Simulation summary

LAK on r2SCAN geometries run on a-InGaZnO4 at a low density of 4.75 g/cm³, O atom (bonded to 1 In, 1 Ga and 1 Zn; 3.05 Å from the defect) at interstitial H (charge -1; as H on metal; nearest metals Ga at 1.5 Å, Ga at 3.2 Å and In at 4.0 Å) (remark: such values missed their lab check; a learned potential made the glass; usually not the lowest form at this charge) finished: ¹⁷O quadrupolar coupling constant C_Q = 5.56 MHz